Computed values

Crystal & Space group & System & Method & Result \\
\hline
ordered In$_{0.5}$Ga$_{0.5}$Se & R3m & atomically thin sheet, 2 ML & PBE+D3(BJ) & mean nearest-neighbour distance 2.571 Å; height difference Δz between the highest and lowest atoms 13.29 Å; mean layer spacing 8.168 Å \\
Al2PSb & P3m1 & (11-20) surface, 4.1 Å film & PBEsol & mean nearest-neighbour distance 2.385 Å; geometric slab thickness excluding atomic radii 2.983 Å; closest atom–atom distance 2.306 Å \\
hexagonal molybdenum phosphide & - & (11$\bar{2}$0)-oriented surface, 8.1 Å thick film & PBE & mean nearest-neighbour distance 2.420 Å; geometric slab thickness excluding atomic radii 6.749 Å; closest atom–atom distance 2.388 Å \\
Cd$_2$AsCl & P3m1 & (11$\bar{2}$0)-oriented surface, 4.4 Å thick film & PBEsol & mean nearest-neighbour distance 2.526 Å; geometric slab thickness excluding atomic radii 3.339 Å; closest atom–atom distance 2.500 Å \\
CdI2-type platinum diselenide & - & atomically thin sheet, 3 ML & PBE+D3(BJ) & mean nearest-neighbour distance 2.520 Å; height difference Δz between the highest and lowest atoms 12.41 Å; mean layer spacing 4.903 Å \\
beta-tin silicon & - & (110)-oriented surface, 8.5 Å thick film & PBE & mean nearest-neighbour distance 2.439 Å; geometric slab thickness excluding atomic radii 6.656 Å; closest atom–atom distance 2.419 Å \\
SrSnP & - & (001) film, about 9 Å thick (on the ordered crystal's own axes), with Si for the outermost Sn & PBEsol & mean nearest-neighbour distance 2.397 Å; height difference Δz between the highest and lowest atoms 6.695 Å; distance from a substituent to the closest unsubstituted atom of the slab 2.122 Å \\
ordered Ga$_{0.8}$Al$_{0.2}$P & R3m & (11$\bar{2}$0)-oriented surface, 5.8 Å thick film & PBEsol & mean nearest-neighbour distance 2.337 Å; geometric slab thickness excluding atomic radii 4.271 Å; closest atom–atom distance 2.317 Å \\
silica & C222$_1$ & (110)-oriented surface, 4.3 Å thick film & r2SCAN & mean nearest-neighbour distance 1.622 Å; geometric slab thickness excluding atomic radii 2.231 Å; closest atom–atom distance 1.603 Å \\
hafnium phosphide & Fm$\bar{3}$m & (001)-oriented surface, 15.7 Å thick film & PBE & mean nearest-neighbour distance 2.556 Å; geometric slab thickness excluding atomic radii 13.42 Å; closest atom–atom distance 2.451 Å \\
Ga2AlAs2Sb & P3m1 & (11-20) surface, 6.2 Å film & r2SCAN & mean nearest-neighbour distance 2.476 Å; geometric slab thickness excluding atomic radii 4.933 Å; closest atom–atom distance 2.422 Å \\
ordered Ga$_{0.2}$Al$_{0.8}$N & C2/m & (100)-oriented surface, 8.4 Å thick film & PBE & mean nearest-neighbour distance 1.907 Å; geometric slab thickness excluding atomic radii 7.523 Å; closest atom–atom distance 1.833 Å \\
In$_2$GaAl$_2$Sb$_5$ & Imm2 & (100)-oriented surface, 6.8 Å thick film & PBE & mean nearest-neighbour distance 2.726 Å; geometric slab thickness excluding atomic radii 5.274 Å; closest atom–atom distance 2.671 Å \\
rhombohedral bismuth & - & (11$\bar{2}$0)-oriented surface, 13.7 Å thick film & PBE & mean nearest-neighbour distance 3.053 Å; geometric slab thickness excluding atomic radii 11.27 Å; closest atom–atom distance 3.042 Å \\
TiIrO$_4$ & Cmmm & (010)-oriented surface, 6.5 Å thick film & PBE & mean nearest-neighbour distance 1.918 Å; geometric slab thickness excluding atomic radii 5.975 Å; closest atom–atom distance 1.816 Å \\
WC-type niobium nitride & - & (11$\bar{2}$0)-oriented surface, 4.4 Å thick film & PBE & mean nearest-neighbour distance 2.117 Å; geometric slab thickness excluding atomic radii 2.778 Å; closest atom–atom distance 2.072 Å \\